Simulation summary

Q: What does an optimally tuned hybrid (PBE-based, with a spin-orbit correction) give for B2 thallium chloride?
A: The calculated band gap indirectness (E_dir − Eg) from the optimally tuned hybrid is 0.33 eV.